Calculations on TiTa2Nb5C4 in P3m1 with SevenNet-l3i5 (machine-learned potential) yield a lowest optical phonon at the zone centre (negative if imaginary) of 37.22 cm⁻¹.

Calculations on Y₃Sc₂InN₆ in Cm, no. 8 with PET-OMat-S (machine-learned potential) yield a lowest optical phonon at the zone centre (negative if imaginary) of 102.2 cm⁻¹.

Calculations on CuAu₂TeS₃I in Cm, no. 8 with PBE yield a lowest optical phonon at the zone centre (negative if imaginary) of 11.62 cm⁻¹.

Calculations on B₄Ge in R-3m, no. 166 with PET-OMat-S (machine-learned potential) yield a lowest optical phonon at the zone centre (negative if imaginary) of -179.9 cm⁻¹.

Calculations on α-diplatinum silicide (under biaxial strain of +3.6% in the (110) plane, other dimensions fixed) with vdW-DF (remark: doubtful: the differences between the cells may be largely numerical noise or rounding) yield a lowest optical phonon at the zone centre (negative if imaginary) of 87.19 cm⁻¹.

With PBEsol, we obtain for delta-WN in P-6m2 (+0.5% uniaxial strain along [1-100]) a lowest optical phonon at the zone centre (negative if imaginary) of 477.6 cm⁻¹.

Calculations on ordered Ti₀.₅Zr₀.₅O₂ in Cmmm, no. 65 (at the lattice parameters of HfZrO₄) with SevenNet-l3i5 (machine-learned potential) yield a lowest optical phonon at the zone centre (negative if imaginary) of -301.0 cm⁻¹.

With PET-OMat-S+D3(BJ) (machine-learned potential), we obtain for In₂AlSbAs₂ in P3m1, no. 156 (+0.8% biaxial strain parallel to (0001)) a lowest optical phonon at the zone centre (negative if imaginary) of 30.43 cm⁻¹.

Calculations on SiC7 in P-43m with PET-OMat-S (machine-learned potential) yield a lowest optical phonon at the zone centre (negative if imaginary) of 519.9 cm⁻¹.

With PBEsol, we obtain for Ba₂ZrSnO₆ in P4/mmm, no. 123 (under biaxial strain of +2.4% in the (110) plane, other dimensions fixed) a lowest optical phonon at the zone centre (negative if imaginary) of 70.53 cm⁻¹, a mean electronic relative permittivity of 4.763 and a long-wavelength refractive index (mean over directions) of 2.183.

Calculations on AuInSn in Cm, no. 8 with MACE-MPA-0 (machine-learned potential) yield a lowest optical phonon at the zone centre (negative if imaginary) of 40.39 cm⁻¹.

Calculations on CuGaPCl in R3m with PBE yield a lowest optical phonon at the zone centre (negative if imaginary) of 36.61 cm⁻¹.